With r2SCAN+rVV10//rev-vdW-DF2, we obtain for the reaction CH3CH(CH3)OH* → CH3CH(CH3)O* + H* on Ru(0001) precovered with 1.3 hfac per nm² (1.59 nm² cell, hfac: hexafluoroacetylacetonate) (remark: the same calculation in rev-vdW-DF2 missed its lab check on clean surfaces' barriers; the barrier may be too high, as the path starts above the reactants' lowest state; any barrier to entering the layer is left out) an apparent activation energy relative to the gas-phase reactant of -0.48 eV.

With r2SCAN+rVV10, we obtain for Bi_S in 1T-HfS2 a minimum Bi–S interatomic distance in charge state +5 of 2.61 angstrom, a displacement of Bi from the lattice site in charge state +5 of 2.40 angstrom, a minimum Bi–S interatomic distance in charge state +4 of 2.68 angstrom, a displacement of Bi from the lattice site in charge state +4 of 2.13 angstrom, a minimum Bi–S interatomic distance in charge state +3 of 2.74 angstrom and a displacement of Bi from the lattice site in charge state +3 of 1.83 angstrom.

With RPBE//rev-vdW-DF2, we obtain for Al(iPr-amd)Cl2 adsorbed on Al-terminated NiAl(100) (iPr-amd: N,N'-diisopropylacetamidinate) (remark: the same calculation in rev-vdW-DF2 missed its lab check) a surface binding energy of the adsorbate, E_b (negative if bound) of -0.11 eV and an energy of formation from Al(s), CH4(g), NH3(g), HCl(g) and H2(g) of 4.85 eV.

With PBE0-D3(BJ)/SMD//B3LYP-D4 with no outer waters, we obtain for [Rh(H2O)6]³⁺(aq) + CH2N5⁻(aq) ⇌ [Rh(CH3N5)(OH)(H2O)4]²⁺(aq) + H2O (ligand, in any protonation state: 5-aminotetrazolate) (remark: the same calculation in ωB97M-V/SMD missed its lab check; the method's mean absolute error on like measurements is 10.0 log units) a common logarithm of the equilibrium binding constant at 25 °C of 24.4.

With DFT (r2SCAN), we obtain for a Ga atom (bonded to 4 O; 3.58 Å from the defect) at an O vacancy (charge +2; the missing O was bonded to 2 Ga and 1 Zn; nearest metals Ga at 2.1 Å, Ga at 2.4 Å, Ga at 2.8 Å, Ga at 3.0 Å and Zn at 3.2 Å) in non-crystalline In–Ga–Zn oxide with [In]:[Ga]:[Zn] = 1:4:1 (remark: such values missed their lab check; a learned potential made the glass) a C_Q (e²qQ/h) of ⁷¹Ga of 17.1 MHz and an asymmetry parameter η of the electric field gradient tensor of 0.87.

With CCSD(T)//ωB97X-D3(BJ), we obtain for the gas-phase dissociative electron attachment e⁻ + SiMe3(tBu) → SiMe2(tBu)⁻ + CH3 (remark: not checked against measurements) a thermodynamic energy threshold E_thr at 0 K of 2.88 eV.

With DFT (PBEsol), we obtain for polar orthorhombic (Pca21) HfO2 with Er on 6.25% of the cation sites and compensating vacancies on 1.56% of the O sites ((111) film at +2% biaxial strain, one quasi-random Hf30Er2O63 cell, uniform polarization reversal with the polar and spacer layers swapping roles) (remark: not checked against measurements) a total energy change on polarization reversal with the dopant configuration frozen of 8.4 meV per formula unit and a switched charge density along c divided by two (P_s) of 43.4 μC cm⁻².

Calculations on NiSi growth by thermal ALD from the tetramethylethylenediamine complex Ni(tmeda)Cl2 followed by SiH2I2 on a NiSi(111) surface terminated by both Ni and Si (doses: 10 Pa for 2 s then 100 Pa for 10 s, with 5 s purges, tmeda: tetramethylethylenediamine) with a mean-field microkinetic model on rev-vdW-DF2 (worse than guessing on published processes) (remark: this model missed its lab check; growth from the precursor alone may be false; the model has no sink for the precursor's carbon, so any that stays limits growth; some by-products' volatility is assumed; no growth of NiSi; that may be false, as this functional puts deposition too far uphill) yield a net Ni GPC at 200 °C of 0.065 atoms/nm² and a net Si GPC at 200 °C of 0.00 atoms/nm².

With rev-vdW-DF2//r2SCAN+rVV10, we obtain for the ligand transfer F* + Ga(CH3)3 → CH3* + GaF(CH3)2, which hands CH3 to a top Sn atom (originally bonded to 6 F) on SnF4 (001) surface (1.65 nm² supercell) (remark: not checked against measurements) a ΔE_rxn (separated reactants → separated products) of -1.33 eV, an E(adsorbed products) − E(separated reactants) of -2.28 eV and a product desorption energy of 0.94 eV.

Calculations on Pt_Zr in monoclinic ZrO2 [P2_1/c, no. 14] (spin magnetic moments of 1 and 0 μB in charge states +1 and 0, respectively) with DFT (r2SCAN) (remark: from an extrapolated curve; such values missed their lab check) yield a reorganisation energy λ for q = +1, starting at the q = 0 equilibrium geometry of 0.62 eV and a Huang–Rhys factor S for relaxation in charge state +1 from the geometry of charge state 0 of 12.

Calculations on the F-43m phase of AlP with O-for-P substitution at 6.25% of the P positions (doping level 1.5×10²¹ cm⁻³) (periodic array of neutral dopants, at the undoped r2SCAN lattice, a competing form, site symmetry -43m) with DFT (r2SCAN) (remark: not checked against measurements) yield an excess energy over the preferred structure with the dopant on a site of 3m symmetry of 0.37 eV, an average O nearest-neighbor distance of 2.110 angstrom, a deviation of the oxygen position from the ideal site of 0.00 angstrom and a total magnetic moment per dopant of 0.87 μB.

Calculations on Na_i in orthorhombic ZnMgO2 [Pmc2_1, no. 26] (ordered alloy, chemical potentials referenced to the elemental phases) with r2SCAN with HSE06 band edges (remark: a lower state may be missing; not checked against measurements) yield an E_form (E_F at midgap) of 0.18 eV and a stable charge state q at midgap E_F of 1 e.

With r2SCAN with half a core hole, we obtain for an O atom (neighbours Ga at 1.81 Å (which has 4 O), Zn at 1.90 Å (4 O), Zn at 1.97 Å (4 O); 2.46 Å from the defect) at an O vacancy (charge 0; the missing O was bonded to 2 Ga and 2 Zn; nearest metals Ga at 1.5 Å, Zn at 1.6 Å, Zn at 2.3 Å, Ga at 2.7 Å and Ga at 3.5 Å) in non-crystalline In–Ga–Zn oxide with [In]:[Ga]:[Zn] = 1:3:6 (1 eV line broadening, absolute energy scale set by the measured peak of ZnO) (remark: such values missed their lab check; a learned potential made the glass) an oxygen K-edge XAS onset (0.25 Mb cross-section threshold) of 531.75 eV, a centre of gravity of the oxygen K-edge X-ray absorption spectrum over 528–548 eV of 538.85 eV, a photon energy of the 1st of 3 absorption maxima at the oxygen K edge of 532.8 eV, a position of the 2nd of 3 oxygen K-edge absorption peaks of 536.8 eV and an O K-edge XANES peak position (peak 3 of 3) of 542.8 eV.

With HSE06 on r2SCAN geometries, we obtain for an In atom (bonded to 5 O at 2.07 to 2.20 Å) in non-crystalline In–Ga–Zn oxide with [In]:[Ga]:[Zn] = 1:1:2 (sample 8, generated by quenching, no defect introduced) (remark: such values missed their lab check, which had only other elements; a learned potential made the glass) a quadrupole coupling constant C_Q of ¹¹⁵In of 244 MHz.

Calculations on a Ta atom (bonded to 5 Cl, and to O of the surface) of intact adsorbed TaCl5 on clean MgO(100) (surface coverage 0.71 nm⁻²) with r2SCAN ΔSCF on r2SCAN+rVV10 geometries (remark: its lab check passed, but had no case like this; its calibration, in a metal, may not carry over; a bond of the surface opens; less sure, as electrons probably drifted into a level that the hole pulls down; less sure for a transition metal in a compound) yield a Ta 4f7/2 core ionization energy (relative to the vacuum level of the surface with no adsorbate, calibrated using one experimental peak) of 31.28 eV.

Calculations on Mg_2 cluster on TiN(111) with NH at 100% of the next-layer N sites (energetically best mounded or standing shape) with r2SCAN+rVV10 (remark: an idealized termination) yield a d_min(Mg-Mg) in the cluster of 3.07 angstrom, a closest contact with a surface N atom of 2.08 angstrom, a Bader net charge on the supported cluster (positive = electron-deficient) of 1.11 e, a μ_spin(cluster), Hirshfeld of 0.7 μB and a cluster–support adhesion energy, E_adh (gas-phase cluster fixed in the adsorbed geometry as reference, positive for binding) of 2.25 eV.